DFT results

According to DD-PBE0 on HSE06 geometries, the Si_Y–V_O pair in cubic O3Y2 (Ia-3) (charge 0, spin 1/2, on the Y site with 6 O at a mean 2.28 Å, about C1 symmetry, nucleus: Y with 5 O at 2.14 to 2.36 Å, 3.83 Å from the atom with the most spin) (remark: this charge is never the stable one; the isotropic part lacks core polarization) has an isotropic ⁸⁹Y hyperfine coupling a of -10.6 MHz and an axial ⁸⁹Y hyperfine coupling b (A∥ = a + 2b) of -1.35 MHz.